Simulation summary

Within PBEsol ΔSCF on r2SCAN+rVV10 geometries, a Cl atom (bonded to Sn; 1.4 Å above the adsorbate-free surface's top heavy atom; one of 3 alike) of intact adsorbed SnCl4 on (101) face of alpha-cristobalite SiO2 carrying 4.9 hydroxyls per square nanometre as single silanols (adsorbate coverage of 0.61 per nm²) (remark: not checked against measurements) is found to have a Cl 2p3/2 core-level shift (CLS) from the line of Cl bound to Sn in gas-phase SnCl4 of -1.09 eV.
A freestanding (110) thin film (t = 1.34 nm) of molybdenum (Mo) in Im-3m, no. 229 ([001] transport, 6 ML slab, 300 K) was studied in DFT-r2SCAN (remark: not checked against measurements), where its ballistic conductance per unit width for a Fermi level shift of -0.2 eV equals 23.1 G₀/nm, its ballistic conductance per unit width for a Fermi level shift of -0.1 eV equals 23.2 G₀/nm, its ballistic conductance per unit width for a Fermi level shift of +0.1 eV equals 24.7 G₀/nm and its ballistic conductance per unit width for a Fermi level shift of +0.2 eV equals 26.4 G₀/nm.
An O atom (bonded to 1 In and 2 Ga at 1.87 to 2.26 Å) in amorphous In-Ga-Zn-O (In:Ga:Zn = 1:1:2) (sample 1, generated by quenching, no defect introduced) was studied in HSE06 on r2SCAN geometries (remark: such values missed their lab check; a learned potential made the glass), where its ¹⁷O NMR quadrupolar coupling parameter C_Q equals -4.14 MHz.
Within DFT-r2SCAN, a substitutional boron impurity at the gallium site complexed with hydrogen in an interstitial position in hexagonal gallium(III) nitride (charge +1, Cs symmetry, local vibrational mode: the 6th highest of 13, a bend or wag of H across its bond to N) (remark: may lie within the host's longitudinal optical band) is found to have a harmonic frequency ω of 780 1/cm, an ω_harm (defect B: ¹¹B → ¹⁰B) of 782 1/cm and a harmonic wavenumber after ¹⁴N → ¹⁵N isotope substitution at an N site 1.01 Å from the defect H atom of 774 1/cm.
Within HSE06-D3(BJ)//r2SCAN+rVV10, the reaction [C6H6N]* + MoCp2H2 → H* + [C6H6N]MoH(C5H5)2 (MoCp2H2 = bis(cyclopentadienyl)dihydridomolybdenum) at a full inhibitor layer of aniline (bound by aniline + OH* → C6H6N* + H2O; 4.5 per nm²), less one molecule per cell, on amorphous Al2O3 with 7.2 OH per nm² (1.11 nm² cell) (remark: not checked against measurements; from a constrained structure, not a true saddle; one patch of a glass that a learned potential made; the slab has a lower form) is found to have an energy of the transition state with respect to the separated reactants of 2.49 eV and a surface reaction barrier starting from the adsorbed state of 3.25 eV.
Within LAK on r2SCAN geometries, an O atom (bonded to 1 In, 1 Ga and 2 Zn; 3.48 Å from the defect) at interstitial H (charge -1; as a hydroxyl; nearest metals Zn at 2.4 Å, Zn at 2.5 Å, Ga at 2.5 Å, Zn at 2.9 Å and Zn at 3.1 Å) in InGaZnO4 (amorphous, quench rate = 270 K/ps) (remark: such values missed their lab check; a learned potential made the glass; metals trap two of the electrons, and in HSE06 such forms are almost never as stable as charge +1) is found to have a ¹⁷O NMR quadrupolar coupling parameter C_Q of -2.21 MHz.
Tantalum in an interstitial position in monoclinic hafnia (spin magnetic moments of 0 and 1 μB in charge states +3 and +2, respectively) was studied in DFT-r2SCAN (remark: the spin is unsure; a lower electronic state was found; such values missed their lab check), where its FWHM at 0 K of the luminescence from electron capture by a centre of charge +3 equals 0.46 eV.
Within DFT-PBEsol, a single molybdenum adatom on the (0001) surface of ruthenium with quarter-monolayer chlorine coverage (remark: the same calculation in r2SCAN+rVV10 missed its lab check on metal adatoms; the added element's arrangement is assumed) is found to have an Eb of the adatom relative to the free atom (negative = bound) of -6.484 eV.
Mo-for-Pd substitution in amorphous Pd80Si20 (average over sites) was studied in RPBE on r2SCAN geometries (remark: not checked against measurements; a learned potential made the glass; only 1 site gave a value; sites were chosen for an easy hop of the host's atom), where its defect-pair binding energy with a neighbouring V_Pd (positive: attractive, negative: repulsive) equals -0.24 eV.
Within HSE06 (relaxed in HSE06), substitutional F on the O site in amorphous Ga-Zn-O (Ga:Zn = 2:1) (O site originally coordinated by three Ga atoms at 1.87, 1.90 and 1.94 Å) (remark: a learned potential made the glass; not checked against measurements; one site in one model) is found to have an O vacancy filling energy relative to ½F2 (q = 0 empty, q = +1 filled, EF at the CBM, negative if exothermic) of -3.40 eV and an O vacancy filling energy relative to ½F2 (q = +2 empty, q = +1 filled, EF at the CBM, negative if exothermic) of -4.76 eV.
Within transition-state theory on r2SCAN+rVV10, the reaction Si(SiH3)4(g) → Si(SiH3)3* + SiH3* (dissociative adsorption) at two neighbouring rebonded atoms at a step's foot (bare Si and bare Si) on Si(001)-(2×1) with SB steps having rebonded edges and H passivation away from the reaction site (surface supercell of 4.73 nm²) (remark: this method missed its lab check on barriers; a barrierless path may exist) is found to have a log₁₀ of the first-order rate constant for reaction from the adsorbed state, in s⁻¹, at 400 °C of 9.3, a log₁₀ of the first-order rate constant for reaction from the adsorbed state, in s⁻¹, at 600 °C of 10.1, a log₁₀ of the first-order rate constant for reaction from the adsorbed state, in s⁻¹, at 800 °C of 10.5 and a log₁₀ of the first-order rate constant for reaction from the adsorbed state, in s⁻¹, at 1000 °C of 10.9.
Within r2SCAN+rVV10 on rescaled rev-vdW-DF2 geometries, Al/Rh-terminated RhAl(110) with one Rh atom 4.3 Å below the surface replaced by Mg (remark: the same calculation in rev-vdW-DF2 missed its lab check on pure metals) is found to have a substitutional energy of Mg at the Rh site (μ_Mg and μ_Rh from the pure solids) of 2.90 eV.